Q: What does PBEsol give for ordered InAs0.375Sb0.625 (C222) ([100] axis strained by -2.4%, remaining dimensions unchanged) (remark: doubtful)?
A: The strain-induced change in total energy is 4.527 meV per atom.

Q: What does MACE-MPA-0 (machine-learned potential) give for nickel ([111] axis strained by +1.5%, remaining dimensions unchanged)?
A: The strain-induced change in total energy is 2.923 meV per atom and the axial stress under uniaxial loading (tensile positive) is 5.610 GPa.

Task: estimate the GFN1-xTB (tight binding) result for Ru7Al (Fm-3m) (shear strain of +4.5% between the [110] and [001] directions).
Answer: strain-induced change in total energy 14.50 meV per atom and shear stress τ 7.632 GPa

Task: estimate the r²SCAN+D3(BJ)-ATM result for C4Br4S3 (P-1) ((010) biaxial strain, ε∥ = +1.5%, ε⊥ = 0).
Answer: strain-induced change in total energy 0.695 meV per atom and mean in-plane normal stress in the tension-positive convention 0.278 GPa

Task: estimate the MACE-MPA-0 (machine-learned potential) result for AgZn5 (Cmmm) (under uniaxial strain of -0.75% in the [010] direction).
Answer: strain-induced change in total energy 0.158 meV per atom and axial stress under uniaxial loading (tensile positive) -0.438 GPa

Task: estimate the PBEsol result for ordered Sr0.5Ca0.5Y2O4 (F-43m) (biaxial ε∥ = -0.8%, (001) plane).
Answer: strain-induced change in total energy 0.917 meV per atom and mean in-plane normal stress in the tension-positive convention -1.088 GPa

Task: estimate the PBEsol result for Pb3Ge5Se2Te6 (Cm) (+1% uniaxial strain along [100], other dimensions held).
Answer: strain-induced change in total energy 0.472 meV per atom and axial stress under uniaxial loading (tensile positive) 0.561 GPa

Q: What does SG4 give for ordered In0.25Al0.5Ga0.25Sb0.75As0.25 (Pm) (biaxial ε∥ = +1%, (001) plane)?
A: The strain-induced change in total energy is 1.757 meV per atom and the mean in-plane normal stress in the tension-positive convention is 0.994 GPa.

Task: estimate the PET-MAD-S 1.6+D3(BJ) (machine-learned potential) result for ordered W0.5Mo0.5S0.5SeTe0.5 (P3m1) (biaxial ε∥ = +2%, (0001) plane).
Answer: strain-induced change in total energy 10.27 meV per atom and mean in-plane normal stress in the tension-positive convention 3.817 GPa

Q: What does r²SCAN+D3(BJ) give for In2GaTeSe2 (Cm) (under uniaxial strain of -2% in the [100] direction)?
A: The strain-induced change in total energy is 2.441 meV per atom and the axial stress under uniaxial loading (tensile positive) is -1.280 GPa.

Q: What does PBEsol give for Nb6MnMg (Pm-3) (under uniaxial strain of -1.6% in the [111] direction)?
A: The strain-induced change in total energy is 1.335 meV per atom and the axial stress under uniaxial loading (tensile positive) is -1.596 GPa.

Q: What does PET-OMat-S (machine-learned potential) give for Ti8C2N3 (C2/m) (biaxial ε∥ = +1.5%, (001) plane)?
A: The strain-induced change in total energy is 5.400 meV per atom and the mean in-plane normal stress in the tension-positive convention is 4.580 GPa.

Q: What does SevenNet-l3i5 (machine-learned potential) give for URh2Si2 (Fmmm) (+1.5% biaxial strain in the (110) plane)?
A: The strain-induced change in total energy is 6.501 meV per atom and the mean in-plane normal stress in the tension-positive convention is 4.158 GPa.

Task: estimate the Stillinger-Weber (force field) result for sphalerite-type cadmium(II) selenide (under uniaxial strain of +0.75% in the [111] direction).
Answer: strain-induced change in total energy 0.425 meV per atom and axial stress under uniaxial loading (tensile positive) 0.657 GPa

Q: What does MEAM (force field) give for Ca3Mg (Cmcm) ([001] axis strained by +1.5%, remaining dimensions unchanged)?
A: The strain-induced change in total energy is 1.030 meV per atom and the axial stress under uniaxial loading (tensile positive) is 0.580 GPa.

Task: estimate the r2SCAN result for HgZnSeTe (Pmn21) (+1% uniaxial strain along [100]).
Answer: strain-induced change in total energy 0.389 meV per atom and axial stress under uniaxial loading (tensile positive) 0.467 GPa

Q: What does SevenNet-l3i5 (machine-learned potential) give for Na2CdBr4 (Cmmm) (under uniaxial strain of -1.5% in the [001] direction)?
A: The strain-induced change in total energy is 0.589 meV per atom and the axial stress under uniaxial loading (tensile positive) is -0.410 GPa.

Q: What does PET-OMat-S (machine-learned potential) give for CaWMnP2 (I-4m2) (under uniaxial strain of +2% in the [100] direction)?
A: The strain-induced change in total energy is 1.004 meV per atom and the axial stress under uniaxial loading (tensile positive) is 0.840 GPa.

Q: What does CHGNet 0.3.0+D3(BJ) (machine-learned potential) give for hexagonal delafossite ScCuO2 (shear strain of +1.2% between the [1-100] and [11-20] directions)?
A: The strain-induced change in total energy is 0.246 meV per atom and the shear stress τ is 0.509 GPa.

Task: estimate the PET-MAD-S 1.6 (machine-learned potential) result for Sr2AuZn (P21/m) (biaxial ε∥ = -1.5%, (001) plane).
Answer: strain-induced change in total energy 2.100 meV per atom and mean in-plane normal stress in the tension-positive convention -0.625 GPa

Task: estimate the PBEsol result for Ag2CuInS4 (I-42m) (biaxial ε∥ = -0.8%, (001) plane).
Answer: strain-induced change in total energy 0.374 meV per atom and mean in-plane normal stress in the tension-positive convention -0.368 GPa

Q: What does PET-OMAD-S (machine-learned potential) give for ordered Zr1.5Ti1.5CN2 (Pmm2) (under uniaxial strain of -2.4% in the [010] direction)?
A: The strain-induced change in total energy is 10.50 meV per atom and the axial stress under uniaxial loading (tensile positive) is -13.46 GPa.

Task: estimate the PBEsol result for indium mononitride ((0001) biaxial strain, ε∥ = +2.25%, ε⊥ = 0) (remark: doubtful: two programs disagree under PBEsol).
Answer: strain-induced change in total energy 14.36 meV per atom

Task: estimate the MACE-MPA-0+D3(BJ) (machine-learned potential) result for double perovskite barium yttrium niobate (under uniaxial strain of +0.5% in the [111] direction).
Answer: strain-induced change in total energy 0.192 meV per atom and axial stress under uniaxial loading (tensile positive) 0.790 GPa